Calculated properties

Mn5C2 (space group C2/c, No. 15) by r2SCAN -> absorption of a small sphere in water (400 to 700 nm) 14 μm²/μm³, absorption of a small sphere in water (700 to 1350 nm) 4.3 μm²/μm³